The F–Mg complex (F_i–Mg_In) in bixbyite indium oxide (charge -1, spin 1/2, on the In site with 6 O at a mean 2.18 Å, about C1 symmetry, nucleus: In with 6 O at 2.15 to 2.28 Å and 1 F at 2.16 Å, 2.18 Å from the atom with the most spin) was studied in PBEsol on HSE06 geometries (remark: a lower, rearranged state exists; the isotropic part lacks core polarization), where its Fermi contact hyperfine parameter a of ¹¹⁵In equals -93.3 MHz and its axial hyperfine parameter b for indium-115 (with A∥ = a + 2b) equals -1.14 MHz. Within HSE06+D3(BJ), an S vacancy in the near-interface region of amorphous HfO2 on a single MoS2 layer (1.5 Å into monolayer MoS2 from interface 2, site bonded to 3 Mo) (remark: one site in one model; this method missed its lab check) is found to have a ΔQ (+1/0) of 1.8 amu^½ Å.